Relaxed structures from a DFT study of these cases:
- bulk polar (Pca21) Hf0.5Zr0.5O2; ordered alloy, stress-free
- bulk rock-salt TiN; stress-free
- a shorted capacitor of polar (Pca21) Hf0.5Zr0.5O2 (001) between Ti-ended TiN(111) electrodes; 8 cation planes thick, ordered alloy, rock-salt TiN strained to fit the film, abrupt single-domain model

They can include metastable forms, forms that only their symmetry keeps from distorting, and reference structures, such as a clean host or a free molecule. Many lattices were held, and may come from another functional. Learned potentials proposed many of the starting structures, and made any amorphous part.

A periodic stack of film and electrode (24 Hf, 30 N, 97 O, 40 Ti and 24 Zr atoms), relaxed in r2SCAN+rVV10 with its third lattice vector free:
215
Lattice="5.2453 0 0 0.0046 15.1053 0 0.9379 -7.5433 30.0234" pbc="T T T"
Hf 5.202 9.87 0.013
Zr 2.592 2.403 0.068
Zr 2.568 12.532 0.07
O 3.339 0.6 0.574
O 0.71 1.446 0.614
O 0.802 6.636 0.639
O 3.474 5.898 0.664
O 3.487 10.91 0.771
O 0.845 11.494 0.752
O 1.433 4.063 0.933
O 4.207 3.503 1.015
O 4.117 8.507 1.107
O 4.11 13.504 1.148
O 1.405 13.926 1.094
O 1.48 8.928 1.211
O 2.422 2.271 2.127
Hf 0.349 2.481 2.385
Zr 2.873 4.68 2.413
Zr 2.728 0.026 2.475
Hf 0.248 7.49 2.48
Zr 2.846 9.875 2.512
Hf 0.169 12.564 2.466
O 4.474 0.909 3.145
O 4.593 5.828 3.189
O 1.972 6.471 3.159
O 1.971 11.531 3.203
O 4.598 10.907 3.273
O 1.296 3.853 3.725
O 3.932 8.499 3.703
O 1.272 8.858 3.739
O 3.845 13.667 3.683
O 1.193 13.796 3.698
O 1.535 1.083 3.837
O 3.97 3.486 3.789
Hf 5.252 -0.037 4.893
Zr 2.511 2.505 5.049
Hf 5.157 4.83 4.993
Zr 2.543 7.492 4.968
Hf 5.187 9.894 5.014
Zr 2.583 12.608 4.955
O 3.434 5.852 5.741
O 3.447 10.904 5.731
O 3.522 0.902 5.779
O 0.792 6.522 5.754
O 0.832 11.531 5.79
O 0.848 1.432 6.074
O 4.187 -1.483 6.238
O 1.555 -1.171 6.227
O 4.143 3.523 6.33
O 1.486 3.88 6.281
O 4.142 8.54 6.26
O 1.516 8.886 6.263
Zr 2.867 -0.106 7.486
Zr 2.874 4.884 7.547
Hf 0.263 7.582 7.513
Zr 2.868 9.955 7.505
Hf 0.261 12.642 7.485
Hf 0.244 2.551 7.632
O 4.616 5.946 8.321
O 1.995 6.585 8.292
O 4.625 10.977 8.296
O 2.002 11.619 8.288
O 4.554 0.937 8.423
O 2 1.538 8.39
O 3.905 -1.463 8.802
O 1.259 -1.118 8.796
O 1.302 3.936 8.835
O 3.93 8.603 8.801
O 1.284 8.943 8.809
O 3.917 3.582 8.85
Zr 2.544 -2.466 10.049
Zr 2.574 7.597 10.049
Hf 5.178 9.952 10.037
Hf 5.146 -0.143 10.084
Zr 2.578 2.503 10.112
Hf 5.187 4.92 10.061
O 0.776 1.535 10.837
O 3.449 10.951 10.831
O 0.822 11.587 10.832
O 3.464 5.95 10.854
O 0.846 6.551 10.9
O 3.476 0.905 10.996
O 4.152 3.591 11.325
O 4.119 -1.496 11.377
O 1.488 -1.129 11.353
O 1.502 3.906 11.362
O 4.183 8.591 11.359
O 1.537 8.938 11.361
Hf 5.51 -2.497 12.579
Hf 5.475 2.57 12.571
Zr 2.882 4.916 12.581
Hf 5.555 7.615 12.605
Zr 2.922 9.957 12.598
Zr 2.845 -0.184 12.72
O 1.9 1.542 13.243
O 4.679 10.915 13.402
O 2.024 11.622 13.383
O 4.639 5.984 13.455
O 1.996 6.552 13.478
O 4.465 1.074 13.667
O 3.97 3.596 13.796
O 4.006 -1.615 13.903
O 1.2 -1.118 13.867
O 1.354 3.863 13.887
O 4.016 8.555 13.918
O 1.397 8.957 13.924
Zr 2.671 2.308 14.984
Zr 2.479 -2.366 15.133
Hf 5.253 4.856 15.074
Hf 5.186 9.894 15.142
Hf 4.886 -0.182 15.224
Zr 2.598 7.596 15.189
O 1.049 1.228 16.033
O 3.864 -3.866 16.073
O 1.22 -3.846 16.121
O 4 3.723 16.208
O 1.309 6.157 16.152
O 3.938 6.236 16.192
O 1.043 -1.38 16.371
O 1.383 3.623 16.42
O 3.96 8.746 16.449
O 3.817 1.245 16.523
O 1.293 8.727 16.452
O 3.779 -1.41 16.629
Zr 2.307 0.014 17.266
Hf 5.276 7.345 17.412
Hf 5.162 -2.821 17.454
Hf 5.208 2.585 17.466
Zr 2.652 4.95 17.454
Zr 2.624 10.044 17.561
O 0.829 -4.433 18.702
O 3.482 -3.187 18.73
O 3.491 2.922 18.725
O 0.913 1.249 18.753
O 0.795 -1.602 18.904
O 3.388 -0.1 19
Ti 4.314 -4.647 20.046
Ti 1.767 2.934 20.035
Ti 4.287 4.435 20.007
Ti 1.642 5.995 20.025
Ti 1.694 -3.117 20.116
Ti 4.269 1.408 20.123
Ti 4.243 7.458 20.087
Ti 1.596 9.028 20.077
Ti 4.275 -1.609 20.157
Ti 1.626 -0.1 20.185
N 5.15 5.959 21.132
N 2.49 7.49 21.134
N 2.543 -4.625 21.217
N 5.167 -3.112 21.219
N 2.54 1.42 21.231
N 5.194 2.925 21.165
N 2.544 4.454 21.167
N 5.121 8.972 21.192
N 2.526 -1.601 21.264
N 5.136 -0.099 21.263
Ti 0.78 4.451 22.337
Ti 3.398 5.951 22.337
Ti 0.756 -4.614 22.402
Ti 3.412 -3.116 22.423
Ti 0.797 -1.601 22.444
Ti 3.43 -0.086 22.43
Ti 0.8 1.428 22.406
Ti 3.414 2.948 22.379
Ti 0.78 7.464 22.363
Ti 3.385 8.976 22.371
N 4.274 -4.623 23.638
N 4.291 1.425 23.639
N 1.674 2.935 23.61
N 4.294 4.449 23.585
N 1.65 5.958 23.596
N 4.262 7.47 23.605
N 1.642 8.982 23.618
N 1.661 -3.114 23.65
N 4.286 -1.601 23.663
N 1.661 -0.081 23.667
Ti 2.541 4.456 24.82
Ti 5.124 5.967 24.821
Ti 2.522 7.468 24.841
Ti 5.141 -6.129 24.857
Ti 2.531 -4.625 24.875
Ti 5.149 -3.108 24.897
Ti 2.541 -1.588 24.91
Ti 5.163 -0.088 24.92
Ti 2.55 1.416 24.89
Ti 5.156 2.93 24.862
N 3.438 2.947 26.019
N 6.059 4.446 25.997
N 3.394 5.954 26.013
N 5.987 7.473 26.044
N 3.374 -6.128 26.052
N 6.034 -4.61 26.07
N 3.431 -3.117 26.102
N 6.027 -1.588 26.097
N 3.409 -0.088 26.108
N 6.032 1.419 26.096
Ti 1.691 -3.09 27.144
Ti 1.72 2.945 27.126
Ti 4.318 4.447 27.102
Ti 1.657 5.965 27.111
Ti 1.587 -6.131 27.189
Ti 4.319 -4.668 27.164
Ti 4.303 -1.612 27.226
Ti 4.249 1.452 27.225
Ti 4.176 7.479 27.177
Ti 1.689 -0.083 27.256
O 5.247 3.01 28.305
O 2.621 4.492 28.292
O 5.107 -6.204 28.395
O 2.336 7.401 28.413
O 5.045 5.992 28.476
O 2.374 1.502 28.566
Hf 6.102 -2.545 29.943
Hf 6.022 7.366 29.905
Zr 3.47 -0.023 29.992
